formula, symmetry, case, theory, atomic volume [Å³/atom]
Bi2 Cd4 O1, I4/mmm, -, mBEEF, 24
C₅H₅FIN, P2₁/m, under 4.5 GPa, r2SCAN+D3(BJ), 11